{"compound": "InGa2As2Sb", "space_group": "I-4m2", "system": "Be_Ga defect, on 1 of 10 sublattice sites", "method": "TM", "remark": "doubtful: it includes the strain energy of another functional's geometry", "substitutional energy [eV]": 0.57}
{"compound": "Mg3Al", "space_group": "Fmmm", "method": "HSE06", "DOS within ~0.4 eV of EF [states/eV per atom]": 0.335}
{"compound": "WPt2Ge3", "space_group": "Pmc21", "system": "neutral Ge vacancy (next to 2 Ge, 5 Pt and 1 W), 24-atom cell", "method": "HSE12", "DOS within ~0.4 eV of EF [states/eV per atom]": 0.226}
{"compound": "ScNi2Ga", "space_group": "Fm-3m", "system": "V_Ni^0 defect, 32-atom host supercell", "method": "PBEsol", "DOS within ~0.4 eV of EF [states/eV per atom]": 0.646}